Calculated properties

1. reduced-density amorphous InGaZnO₄ (ρ = 4.75 g cm⁻³), O atom (bonded to 1 In and 2 Ga; 2.71 Å from the defect) at interstitial H (charge -1; as a hydroxyl; nearest metals Zn at 2.3 Å, Ga at 2.3 Å, In at 2.6 Å, In at 2.8 Å and In at 2.8 Å): DFT-r2SCAN (remark: not checked against measurements; a learned potential made the glass; it may ionize in a larger cell; metals trap two of the electrons, and in HSE06 such forms are almost never as stable as charge +1; includes a lasting rearrangement of the glass; without the cell's charged background, about 0.2 eV higher per unit of positive charge; with the core hole its sign may differ) initial-state O 1s binding energy relative to the average for oxygen in the defect-free film 0.12 eV, initial-state chemical shift of the O 1s XPS binding energy from the same atom's defect-free value -0.09 eV